| Crystal | Case | Functional | Remark | Result |
|---|---|---|---|---|
| bare amorphous HfO2 | tricarbonyl(trimethylenemethane)ruthenium adsorbed, 1.19 nm² cell | transition-state theory on r²SCAN+rVV10 | one patch of a glass that a learned potential made; the adsorbed molecule has a nearly broken bond | Arrhenius E_des for intact molecular desorption at 250 °C 1.19 eV; base-10 logarithm of the Arrhenius A factor for non-dissociative desorption in s⁻¹ at 250 °C 18.6; log10 of the first-order rate constant for molecular desorption in s⁻¹ at 150 °C 4.4; log10 of the first-order rate constant for molecular desorption in s⁻¹ at 250 °C 7.1; log10 of the first-order rate constant for molecular desorption in s⁻¹ at 350 °C 8.9; log10 of the first-order rate constant for molecular desorption in s⁻¹ at 450 °C 10.2 |
| amorphous WO3, OH coverage 4.1 nm⁻² (native WOx model) | MoO2Cl2 adsorbed on a full inhibitor layer of butylphosphonic acid (bound by BuPO3H2 + OH* → PC4H10O3* + H2O; 1.4 per nm²), less one molecule per cell,, surface cell area 1.46 nm² | transition-state theory on r²SCAN+rVV10 | not checked against measurements; one patch of a glass that a learned potential made; with estimated vibrations | Arrhenius E_des for intact molecular desorption at 400 °C 0.83 eV; base-10 logarithm of the Arrhenius A factor for non-dissociative desorption in s⁻¹ at 400 °C 17.9; log10 of the first-order rate constant for molecular desorption in s⁻¹ at 250 °C 9.9; log10 of the first-order rate constant for molecular desorption in s⁻¹ at 400 °C 11.7; log10 of the first-order rate constant for molecular desorption in s⁻¹ at 550 °C 12.8 |
| Ru(0001) with O adatoms occupying 25% of the hcp hollow sites in a (2×2) array | MoCl5 adsorbed on a full inhibitor layer of (dimethylamino)trimethylsilane (bound by SiMe3(NMe2) → SiC3H9* + C2H6N*; 1.1 per nm²), less one molecule per cell,, surface cell area 1.76 nm² | transition-state theory on optB88-vdW//r²SCAN+rVV10 | not checked against measurements; with estimated vibrations | Arrhenius E_des for intact molecular desorption at 400 °C 3.88 eV; log10 of the first-order rate constant for molecular desorption in s⁻¹ at 250 °C -18.7; log10 of the first-order rate constant for molecular desorption in s⁻¹ at 400 °C -10.3; log10 of the first-order rate constant for molecular desorption in s⁻¹ at 550 °C -5.0 |
| amorphous Al2O3 surface with an OH density of 7.2 nm⁻² | (cyclopentadienyl)indium adsorbed on a full inhibitor layer of (dimethylamino)trimethylsilane (bound by SiMe3(NMe2) + H* → SiC3H9* + C2H7N; 2.7 per nm²), less one molecule per cell,, surface cell area 1.11 nm² | transition-state theory on optB88-vdW//r²SCAN+rVV10 | not checked against measurements; one patch of a glass that a learned potential made; the slab has a lower form; with estimated vibrations | Arrhenius E_des for intact molecular desorption at 250 °C 0.93 eV; log10 of the first-order rate constant for molecular desorption in s⁻¹ at 150 °C 5.1; log10 of the first-order rate constant for molecular desorption in s⁻¹ at 250 °C 7.2; log10 of the first-order rate constant for molecular desorption in s⁻¹ at 350 °C 8.6 |
| dried a-SiO2 substrate with strained Si exposed at the surface and free OH at 1.4 groups/nm² | HfCl4 adsorbed on a full inhibitor layer of (dimethylamino)trimethylsilane (bound by SiMe3(NMe2) → SiC3H9* + C2H6N*; 0.7 per nm²), surface cell area 1.45 nm² | transition-state theory on optB88-vdW//r²SCAN+rVV10 | not checked against measurements; one patch of a glass that a learned potential made; the slab has a lower form; with estimated vibrations | Arrhenius E_des for intact molecular desorption at 250 °C 0.98 eV; log10 of the first-order rate constant for molecular desorption in s⁻¹ at 150 °C 6.4; log10 of the first-order rate constant for molecular desorption in s⁻¹ at 250 °C 8.7; log10 of the first-order rate constant for molecular desorption in s⁻¹ at 350 °C 10.2 |
| Mo(110) + (2×1)-O(3-fold hollow) at θ = 1/2 | tetrakis(dimethylamido)hafnium adsorbed on a full inhibitor layer of (dimethylamino)trimethylsilane (bound by SiMe3(NMe2) → SiC3H9* + C2H6N*; 1.1 per nm²), less one molecule per cell,, surface cell area 1.82 nm² | transition-state theory on r²SCAN+rVV10 | not checked against measurements; with estimated vibrations | Arrhenius E_des for intact molecular desorption at 250 °C 3.12 eV; base-10 logarithm of the Arrhenius A factor for non-dissociative desorption in s⁻¹ at 250 °C 24.4; log10 of the first-order rate constant for molecular desorption in s⁻¹ at 150 °C -12.8; log10 of the first-order rate constant for molecular desorption in s⁻¹ at 250 °C -5.7; log10 of the first-order rate constant for molecular desorption in s⁻¹ at 350 °C -0.9 |
| Rh (111), bare | HfCl4 adsorbed on a full inhibitor layer of (dimethylamino)trimethylsilane (bound by SiMe3(NMe2) → SiC5H14N* + ½ H2; 2.0 per nm²), less one molecule per cell,, surface cell area 0.99 nm² | transition-state theory on optB88-vdW//r²SCAN+rVV10 | not checked against measurements; its electronic state is in doubt; r2SCAN+rVV10's magnetism here may be an artefact; with estimated vibrations | Arrhenius E_des for intact molecular desorption at 250 °C 1.97 eV; log10 of the first-order rate constant for molecular desorption in s⁻¹ at 150 °C -6.0; log10 of the first-order rate constant for molecular desorption in s⁻¹ at 250 °C -1.5; log10 of the first-order rate constant for molecular desorption in s⁻¹ at 350 °C 1.5 |
| amorphous Si3N4 with 4.3 F and 4.3 NH per nm² | (1-ethyl-1,4-cyclohexadiene)(ethylbenzene)ruthenium adsorbed, 1.16 nm² cell | transition-state theory on r²SCAN+rVV10 | not checked against measurements; crowded by its periodic images; one patch of a glass that a learned potential made; the slab has a lower form | Arrhenius E_des for intact molecular desorption at 250 °C 0.85 eV; base-10 logarithm of the Arrhenius A factor for non-dissociative desorption in s⁻¹ at 250 °C 18.3; log10 of the first-order rate constant for molecular desorption in s⁻¹ at 150 °C 8.1; log10 of the first-order rate constant for molecular desorption in s⁻¹ at 250 °C 10.1; log10 of the first-order rate constant for molecular desorption in s⁻¹ at 350 °C 11.4; log10 of the first-order rate constant for molecular desorption in s⁻¹ at 450 °C 12.3 |
| TiN(100) (clean surface) | MoO2Cl2 adsorbed on a full inhibitor layer of iodoethane (bound by EtI → C2H5* + I*; 1.7 per nm²), surface cell area 1.78 nm² | transition-state theory on r²SCAN+rVV10 | not checked against measurements; with estimated vibrations | Arrhenius E_des for intact molecular desorption at 400 °C 3.60 eV; base-10 logarithm of the Arrhenius A factor for non-dissociative desorption in s⁻¹ at 400 °C 19.1; log10 of the first-order rate constant for molecular desorption in s⁻¹ at 250 °C -15.6; log10 of the first-order rate constant for molecular desorption in s⁻¹ at 400 °C -7.8; log10 of the first-order rate constant for molecular desorption in s⁻¹ at 550 °C -2.9 |
| Cu (110), bare | HfCl4 adsorbed on a full inhibitor layer of aniline (bound by aniline → C6H6N* + ½ H2; 3.7 per nm²), surface cell area 1.08 nm² | transition-state theory on r²SCAN+rVV10 | not checked against measurements; with estimated vibrations | Arrhenius E_des for intact molecular desorption at 250 °C 0.63 eV; base-10 logarithm of the Arrhenius A factor for non-dissociative desorption in s⁻¹ at 250 °C 17.3; log10 of the first-order rate constant for molecular desorption in s⁻¹ at 150 °C 9.8; log10 of the first-order rate constant for molecular desorption in s⁻¹ at 250 °C 11.3; log10 of the first-order rate constant for molecular desorption in s⁻¹ at 350 °C 12.2 |
| bare cubic TaN(100), distorted | MoCl5 adsorbed, 1.54 nm² cell | transition-state theory on rev-vdW-DF2//r²SCAN+rVV10 | not checked against measurements; a structure isn't fully relaxed; includes a rearrangement of the surface; its electronic state is in doubt; the ideal slab's distortion is peculiar to this cell | Arrhenius E_des for intact molecular desorption at 250 °C 6.95 eV; log10 of the first-order rate constant for molecular desorption in s⁻¹ at 150 °C -63.4; log10 of the first-order rate constant for molecular desorption in s⁻¹ at 250 °C -47.5; log10 of the first-order rate constant for molecular desorption in s⁻¹ at 350 °C -36.8; log10 of the first-order rate constant for molecular desorption in s⁻¹ at 450 °C -29.1 |
| hydroxylated m-ZrO2(-111) with 4.5 × 10¹⁴ bridging OH/cm² | MoCl5 adsorbed on a full inhibitor layer of ethanol (bound by EtOH + OH* → C2H5O* + H2O; 4.5 per nm²), surface cell area 1.33 nm² | transition-state theory on HSE06-D3(BJ)//r²SCAN+rVV10 | not checked against measurements; with estimated vibrations | Arrhenius E_des for intact molecular desorption at 400 °C 0.66 eV; log10 of the first-order rate constant for molecular desorption in s⁻¹ at 250 °C 10.2; log10 of the first-order rate constant for molecular desorption in s⁻¹ at 400 °C 11.6; log10 of the first-order rate constant for molecular desorption in s⁻¹ at 550 °C 12.5 |
| disordered RuO2 on Ru(0001) with an OH density of 3.8 nm⁻² (ruthenium native-oxide model) | bis(tert-butylimido)bis(dimethylamido)molybdenum adsorbed, surface cell area 1.57 nm² | transition-state theory on r²SCAN+rVV10 | not checked against measurements; includes a change of the surface's moments; one patch of a glass that a learned potential made | Arrhenius E_des for intact molecular desorption at 250 °C 3.39 eV; base-10 logarithm of the Arrhenius A factor for non-dissociative desorption in s⁻¹ at 250 °C 23.8; log10 of the first-order rate constant for molecular desorption in s⁻¹ at 150 °C -16.5; log10 of the first-order rate constant for molecular desorption in s⁻¹ at 250 °C -8.8; log10 of the first-order rate constant for molecular desorption in s⁻¹ at 350 °C -3.6; log10 of the first-order rate constant for molecular desorption in s⁻¹ at 450 °C 0.2 |
| wurtzite ZnO(0001) surface hydroxylated with 5.6 OH/nm² at bridging sites | tetrakis(ethylmethylamido)hafnium adsorbed, surface cell area 1.08 nm² | transition-state theory on optB88-vdW//r²SCAN+rVV10 | not checked against measurements; includes a rearrangement of the surface; the polar slab has an unscreened field | Arrhenius E_des for intact molecular desorption at 250 °C 3.12 eV; log10 of the first-order rate constant for molecular desorption in s⁻¹ at 150 °C -12.3; log10 of the first-order rate constant for molecular desorption in s⁻¹ at 250 °C -5.2; log10 of the first-order rate constant for molecular desorption in s⁻¹ at 350 °C -0.4; log10 of the first-order rate constant for molecular desorption in s⁻¹ at 450 °C 3.1 |
| Si(100)-(2×1) surface with one NH2 and one H per dimer and all NH2 groups aligned on one side of the row | MoO2Cl2 adsorbed on a full inhibitor layer of butanethiol (bound by BuSH + NH2* → C4H9S* + NH3; 3.4 per nm²), less one molecule per cell,, surface cell area 1.18 nm² | transition-state theory on optB88-vdW//r²SCAN+rVV10 | not checked against measurements; with estimated vibrations | Arrhenius E_des for intact molecular desorption at 400 °C 1.21 eV; log10 of the first-order rate constant for molecular desorption in s⁻¹ at 250 °C 4.5; log10 of the first-order rate constant for molecular desorption in s⁻¹ at 400 °C 7.1; log10 of the first-order rate constant for molecular desorption in s⁻¹ at 550 °C 8.7 |
| bare W(110) | trichloro(cyclopentadienyl)hafnium adsorbed on a full inhibitor layer of aniline (bound by aniline → C6H6N* + ½ H2; 2.7 per nm²), less one molecule per cell,, 1.48 nm² cell | transition-state theory on rev-vdW-DF2//r²SCAN+rVV10 | not checked against measurements; with estimated vibrations | Arrhenius E_des for intact molecular desorption at 250 °C 1.43 eV; log10 of the first-order rate constant for molecular desorption in s⁻¹ at 150 °C 1.5; log10 of the first-order rate constant for molecular desorption in s⁻¹ at 250 °C 4.8; log10 of the first-order rate constant for molecular desorption in s⁻¹ at 350 °C 7.0 |
| clean WC(0001) (W-terminated) | bis(cyclopentadienyl)ruthenium adsorbed, surface cell area 0.88 nm² | transition-state theory on rev-vdW-DF2//r²SCAN+rVV10 | not checked against measurements; a lower, reacted state exists; the adsorbed molecule has a nearly broken bond | Arrhenius E_des for intact molecular desorption at 250 °C 2.23 eV; log10 of the first-order rate constant for molecular desorption in s⁻¹ at 150 °C -8.0; log10 of the first-order rate constant for molecular desorption in s⁻¹ at 250 °C -2.9; log10 of the first-order rate constant for molecular desorption in s⁻¹ at 350 °C 0.5; log10 of the first-order rate constant for molecular desorption in s⁻¹ at 450 °C 3.0 |
| amorphous InGaZnO4 surface with an OH density of 6.9 nm⁻² | (cyclopentadienyl)tris(dimethylamido)hafnium adsorbed, surface cell area 1.16 nm² | transition-state theory on rev-vdW-DF2//r²SCAN+rVV10 | not checked against measurements; one patch of a glass that a learned potential made; the slab has a lower form | Arrhenius E_des for intact molecular desorption at 250 °C 2.02 eV; log10 of the first-order rate constant for molecular desorption in s⁻¹ at 150 °C -1.2; log10 of the first-order rate constant for molecular desorption in s⁻¹ at 250 °C 3.4; log10 of the first-order rate constant for molecular desorption in s⁻¹ at 350 °C 6.5; log10 of the first-order rate constant for molecular desorption in s⁻¹ at 450 °C 8.7 |
| a-MoO3 surface (4.1 OH nm⁻²) representing the native oxide of molybdenum | H2O adsorbed on a full inhibitor layer of acetic acid (bound by AcOH + OH* → C2H3O2* + H2O; 4.1 per nm²), surface cell area 1.46 nm² | transition-state theory on optB88-vdW//r²SCAN+rVV10 | r2SCAN+rVV10 missed its lab check on layers' densities and losses; one patch of a glass that a learned potential made | Arrhenius E_des for intact molecular desorption at 250 °C 0.31 eV; log10 of the first-order rate constant for molecular desorption in s⁻¹ at 150 °C 11.4; log10 of the first-order rate constant for molecular desorption in s⁻¹ at 250 °C 12.1; log10 of the first-order rate constant for molecular desorption in s⁻¹ at 350 °C 12.5; log10 of the first-order rate constant for molecular desorption in s⁻¹ at 450 °C 12.9 |
| a-TiO2 with 4.1 OH nm⁻², bearing O-Ru(C5H5)* from O-H* + RuCp2 → O-Ru(C5H5)* + CpH | H2 adsorbed, surface cell area 1.46 nm² | transition-state theory on r²SCAN+rVV10 | not checked against measurements; includes a rearrangement of the surface; one patch of a glass that a learned potential made | Arrhenius E_des for intact molecular desorption at 250 °C 0.30 eV; base-10 logarithm of the Arrhenius A factor for non-dissociative desorption in s⁻¹ at 250 °C 15.4; log10 of the first-order rate constant for molecular desorption in s⁻¹ at 150 °C 11.9; log10 of the first-order rate constant for molecular desorption in s⁻¹ at 250 °C 12.5; log10 of the first-order rate constant for molecular desorption in s⁻¹ at 350 °C 13.0 |
| Si0.5Ge0.5(100), with OH on each dimer's Si and H on its Ge, on alternate sides of the row | MoCl5 adsorbed, 1.22 nm² cell | transition-state theory on rev-vdW-DF2//r²SCAN+rVV10 | not checked against measurements; one random arrangement of the alloy | Arrhenius E_des for intact molecular desorption at 250 °C 1.36 eV; log10 of the first-order rate constant for molecular desorption in s⁻¹ at 150 °C 1.2; log10 of the first-order rate constant for molecular desorption in s⁻¹ at 250 °C 4.3; log10 of the first-order rate constant for molecular desorption in s⁻¹ at 350 °C 6.4; log10 of the first-order rate constant for molecular desorption in s⁻¹ at 450 °C 7.8 |